Simulation summary

When RuO<sub>2</sub>(ads) → RuO(ads) + O(ads) on Ru(0001) at a C precoverage of 3.9 nm⁻² (1.02 nm² cell) is calculated with rev-vdW-DF2 (remark: this method puts whole depositions too far uphill; the layer rearranges into a higher form than its reference, and a lower one may exist; the search may have missed a lower arrangement of the layer), the ΔE of reaction with adsorbates at infinite separation is -0.08 eV.
When solid Si3NH9 (SMILES [SiH3]N([SiH3])[SiH3]) (molecular crystal, space group P-1, 2 formula units per primitive cell) is calculated with rev-vdW-DF2, the mean Si-N bond length is 1.747 angstrom, the shortest Si···Si contact between neighboring molecules is 3.97 angstrom, the closest intermolecular Si···H contact is 2.99 angstrom and the shortest H···H contact between neighboring molecules is 2.62 angstrom.
We ran optB88-vdW//rev-vdW-DF2 on the surface reaction CH<sub>3</sub>CH<sub>2</sub>CH<sub>2</sub>CH<sub>2</sub>_ads → CH<sub>3</sub>CH<sub>2</sub>CH<sub>2</sub>CH_ads + H_ads on single-crystal Ir(111) (remark: not checked against measurements) and found that its ΔE of reaction with adsorbates at infinite separation is -0.08 eV.
When a free-standing (001) slab of nonpolar orthorhombic (Pbcn) ZrO<sub>2</sub> with 6 cation layers (indexed on a 5.0 × 5.6 × 5.2 Å cell, bare) is calculated with HSE06 on r2SCAN+rVV10 geometries (remark: not checked against measurements), the parent-crystal ΔE vs. bulk monoclinic (P21/c) is 112.1 meV per cation.
We ran CCSD(T)//PBE0-D3(BJ) on the gas-phase reaction AlH2(NEt2) → AlH + HNEt2 (remark: not checked against measurements) and found that its 298 K reaction enthalpy is 205.5 kJ mol⁻¹.
When B and La co-doped wurtzite AlN (4.17% and 4.17% of cation sites, respectively) (stress-free, one quasi-random Al44B2La2N48 cell) is calculated with r2SCAN+rVV10 (remark: not checked against measurements), the lattice parameter a is 3.117 angstrom and the c-axis lattice constant is 5.000 angstrom.
We ran HSE06 ΔSCF on r2SCAN+rVV10 geometries on a surface Si atom (bonded to 3 Si, and to F of the adsorbate; level with the adsorbate-free surface's top heavy atom; one of 2 alike) beside reacted XeF2 (split into Xe (with no bond to the surface) and 2 × F (on Si)) on hydrogen-passivated Si(110) surface with one H per outermost Si atom (coverage 0.80 per nm²) (remark: its lab check passed, but had no case like this; other products may be lower) and found that its Si 2p3/2 binding energy (referenced to the vacuum level of the adsorbate-free surface, calibrated to one measured line) is 105.09 eV and its Si 2p3/2 CLS relative to the substrate component is 1.13 eV.
We ran r²SCAN on a Ga atom (bonded to 4 O; 3.74 Å from the defect) at interstitial H (charge +1; as a hydroxyl; nearest metals In at 2.5 Å, In at 2.7 Å, In at 2.7 Å, In at 2.9 Å and In at 3.2 Å) in a-In-Ga-O (cation ratio In:Ga = 3:1) (remark: not checked against measurements; a learned potential made the glass; without the cell's charged background, about 0.2 eV higher per unit of positive charge; with the core hole its sign may differ) and found that its initial-state Ga 1s core-level binding energy shift relative to the Ga average in the defect-free film is -0.01 eV and its defect-induced initial-state shift in the Ga 1s binding energy of the same atom is 0.03 eV.
We ran PBE0-D3(BJ)//ωB97X-D3(BJ) on the gas-phase dissociative ionization e⁻ + GaH2(NHtBu) → GaH2⁺ + NHtBu + 2 e⁻ (remark: not checked against measurements) and found that its thermodynamic threshold (T = 0 K) is 10.63 eV.
When an isolated system of one neutral molybdenum atom and one neutral xenon atom (lowest electronic state found, head-on collision, by centre-of-mass energy) is calculated with scalar-relativistic CCSD(T) (remark: not checked against measurements), the internuclear separation at closest approach for E = 1 eV is 2.530 angstrom, the internuclear separation at closest approach for E = 10 eV is 1.875 angstrom, the internuclear separation at closest approach for E = 30 eV is 1.583 angstrom, the internuclear separation at closest approach for E = 100 eV is 1.267 angstrom, the internuclear separation at closest approach for E = 300 eV is 0.983 angstrom and the internuclear separation at closest approach for E = 1000 eV is 0.714 angstrom.
When a C vacancy near the interface of SiO2 on the polar faces of 4H-SiC (1.3 Å into the 4H-SiC from interface 1, the Si face, (0001), of 4H-SiC against SiO2, at a site bonded to 4 Si) is calculated with HSE06 (remark: one site in one model; the defect moves or rebonds away from this site), the M<sub>tot</sub> (spin) for charge state +1 is 1 Bohr magnetons, the d(Si–Si), shortest across the vacancy in the +1 charge state is 3.11 angstrom and the Hirshfeld spin on the main spin-bearing atom, Si, q = +1 is 0.45 Bohr magnetons.
When the reaction CH3* → CH2* + H* on Si-terminated TiSi(210) (axes b < c < a) is calculated with rev-vdW-DF2 (remark: not checked against measurements), the ΔE of reaction with adsorbates at infinite separation is 0.00 eV.
When the process e⁻ + SnF(NH<sub>2</sub>)<sub>2</sub> → SnF(NH<sub>2</sub>)⁻ + NH<sub>2</sub> (DEA, gas phase) is calculated with CCSD(T)//ωB97X-D3(BJ) (remark: not checked against measurements), the thermodynamic threshold (T = 0 K) is 0.55 eV.
We ran r2SCAN+rVV10 on polar orthorhombic (Pca21) Hf0.5Zr0.5O2 with Gd on 6.25% of the cation sites and compensating vacancies on 1.56% of the O sites (stress-free, one quasi-random Hf15Zr15Gd2O63 cell) and found that its volume/cation is 33.94 Å3 and its d<sub>polar</sub>, anion average, referenced to fluorite sites is 0.274 angstrom.
When the reaction cyclo[C(O)CH2CHCHCHCH2CH2CH]* + O* → cyclo[C(O)CH2CHCHCHCHCH2CH]* + OH* on Cu(111) is calculated with harmonic transition-state theory on r2SCAN+rVV10//rev-vdW-DF2 (remark: the same calculation in rev-vdW-DF2 missed its lab check on barriers), the log10(k<sub>f</sub>/s⁻¹) at 200 °C, per site at unit coverages is 7.9, the log10(k<sub>f</sub>/s⁻¹) at 300 °C, per site at unit coverages is 8.8, the log10(k<sub>f</sub>/s⁻¹) at 400 °C, per site at unit coverages is 9.4 and the log10 k<sub>b</sub> (s⁻¹ per site, unit coverages) at 300 °C is 4.6.
When electron ionization of gaseous RuH<sub>2</sub>(CO)<sub>2</sub> with neutral loss of RuH<sub>2</sub>(CO) to leave CO⁺ and 2 free electrons is calculated with CCSD(T)//ωB97X-D3(BJ) (remark: not checked against measurements), the thermodynamic threshold (T = 0 K) is 15.63 eV.